Calculated properties

hydrogen-passivated Si(100)-2×1 surface with one H bonded to each dimer Si atom, reaction Si-H* + PCl3 → Si-PCl2* + HCl (ligand exchange on a hydrogen-ended surface), 1.18 nm² cell by r²SCAN+rVV10 -> change in the cell's outward dipole (at the transition state, from the surface before the step) -0.46 e Å, Hirshfeld charge of the reacting Si atom (at the transition state) 0.03 e, Hirshfeld charge of the reacting H atom (at the transition state) -0.04 e, Hirshfeld charge of the reacting P atom (at the transition state) 0.27 e, Hirshfeld charge of the reacting Cl atom (at the transition state) -0.22 e, change in the cell's outward dipole (after the step, with any gaseous product gone, from the surface before the step) -0.18 e Å
Si0.5Ge0.5(100)-(2×1), with one H on each dimer atom, etch step (*Ge)2(*GeH)SiH + HCl(g) → (*Ge)(*GeH)SiHCl + *GeH (HCl breaking the Si-Ge back bond), at the Si that starts bonded to H at 1.49, Ge at 2.38, Ge at 2.39 and Ge at 2.45 Å, whose 2.38 Å bond breaks, 1.22 nm² cell by r²SCAN+rVV10 (remark: one random arrangement of the alloy) -> change in the cell's outward dipole (at the transition state, from the surface before the step) -0.28 e Å, Hirshfeld charge of the reacting Ge atom (at the transition state) 0.08 e, Hirshfeld charge of the reacting Si atom (at the transition state) 0.15 e, Hirshfeld charge of the reacting Cl atom (at the transition state) -0.26 e, Hirshfeld charge of the reacting H atom (at the transition state) -0.04 e, change in the cell's outward dipole (with the products adsorbed, from the surface before the step) -0.15 e Å
monoclinic ZrO$_{2}$(-111) hydroxylated to 4.5 bridging OH/nm², reaction O-H* + Si2Cl6 → O-Si(SiCl3)Cl2* + HCl (first ligand exchange; SiCl3 = trichlorosilyl), 1.33 nm² cell by r²SCAN+rVV10 -> change in the cell's outward dipole (after the step, with any gaseous product gone, from the surface before the step) -0.60 e Å
fluorinated cubic bixbyite Y$_{2}$O$_{3}$(111) with F density 9.3 nm⁻², etch step *YF3 + HF(g) → *YF3-F + H (on 1 O), where F is shared with Y (HF splitting its H-F bond), 1.94 nm² cell by r²SCAN+rVV10 (remark: the surface has many forms, and lower ones may exist) -> change in the cell's outward dipole (at the transition state, from the surface before the step) -0.17 e Å, change in the cell's outward dipole (with the products adsorbed, from the surface before the step) -0.15 e Å
H-terminated Si(001)-(2×1), neutral Ga atom on Si's site, 2.36 nm² cell by r²SCAN+rVV10 (remark: a state is metallic, and so sensitive to the k-mesh) -> change in the cell's outward dipole (with Ga in the second atomic layer, from the slab with Ga in the ninth atomic layer) -0.41 e Å, change in the cell's outward dipole (with Ga in the fourth atomic layer (between the dimer rows), from the slab with Ga in the ninth atomic layer) -0.31 e Å
otherwise H-terminated 4H-SiC(11-20), reaction SiH2(g) + CH3* → CH2(SiH3)* (insertion in a surface bond) at a surface Si atom, a neighbouring C bears H, 1.07 nm² cell by r²SCAN+rVV10 -> change in the cell's outward dipole (at the transition state, from the surface before the step) -0.15 e Å, change in the cell's outward dipole (with the products adsorbed, from the surface before the step) -0.09 e Å
amorphous Si$_{3}$N$_{4}$ with NH$_{2}$ and NH surface densities of 4.3 and 4.3 nm⁻², etch step (*N)2(*NH)Si(OH) + H2O(g) → (*N)2Si(OH)2···*NH2 (H2O adding across the Si-N back bond (to *NH)), at the Si that starts bonded to O at 1.64, N at 1.71, N at 1.79 and N at 1.86 Å, 1.16 nm² cell by r²SCAN+rVV10 (remark: one patch of a glass that a learned potential made; one site of one small amorphous model; other bonds change too; the surface is metastable, as it has a lower form) -> change in the cell's outward dipole (at the transition state, from the surface before the step) -0.05 e Å, Hirshfeld charge of the reacting Si atom (at the transition state) 0.54 e, Hirshfeld charge of the reacting N atom (at the transition state) -0.25 e, Hirshfeld charge of the reacting O atom (at the transition state) -0.27 e, Hirshfeld charge of the reacting H atom (at the transition state) 0.10 e
H-covered Ge(111) with one adatom bound to each topmost Ge, etch step (*Ge)SiBr3 + HBr(g) → *GeH + SiBr4(g) (HBr breaking the last Si-Ge back bond), 1.25 nm² cell by r²SCAN+rVV10 -> change in the cell's outward dipole (after the step, with any gaseous product gone, from the surface before the step) 0.18 e Å
adsorbate-free α-Al$_{2}$O$_{3}$(0001), etch step COF2(g) → COF (on 1 Al and 1 O) + F (on 1 Al), with the surface's Al-Al, Al-O and Al-O parted (COF2 breaking its C-F bond), 1.37 nm² cell by r²SCAN+rVV10 -> change in the cell's outward dipole (with the products adsorbed, from the surface before the step) -0.42 e Å
α-cristobalite SiO2(101) with 4.9 single silanols per nm², reaction Mg-O-H* + SiCl4 → Mg-O-SiCl3* + HCl (next cycle's ligand exchange; following O-H* + MgCp2 → O-Mg(C5H5)* + CpH and then O-Mg(C5H5)* + H2O → O-Mg(OH)* + CpH; the grafted Mg is bonded to two O and one OH of the surface), 1.63 nm² cell by r²SCAN+rVV10 (remark: the starting surface has a lower form) -> change in the cell's outward dipole (after the step, with any gaseous product gone, from the surface before the step) -0.19 e Å
pristine GaAs(110), etch step SOCl2(g) → Cl (on 1 Ga) + SOCl (on 1 As) (SOCl2 breaking its S-Cl bond), 1.35 nm² cell by r²SCAN+rVV10 -> change in the cell's outward dipole (at the transition state, from the surface before the step) -0.16 e Å, change in the cell's outward dipole (with the products adsorbed, from the surface before the step) -0.25 e Å
uncovered (010) surface of beta-phase Ga$_{2}$O$_{3}$, etch step *GaF + HF(g) → *GaF-F + H (on 1 O), where F is shared with Ga (HF splitting its H-F bond; once the site has reacted with 1 HF), 1.37 nm² cell by r²SCAN+rVV10 (remark: the molecule first splits at other atoms; the saddle covers only a later part of the step; the surface is metastable, as it has a lower form) -> change in the cell's outward dipole (at the transition state, from the surface before the step) 0.05 e Å
GeO$_{2}$(110) (rutile, P4_2/mnm, clean surface), etch step COF2(g) → COF (on 1 O) + F (on 1 Ge) (COF2 breaking its C-F bond), 1.07 nm² cell by r²SCAN+rVV10 (remark: sensitive to the slab's thickness) -> change in the cell's outward dipole (with the products adsorbed, from the surface before the step) -0.24 e Å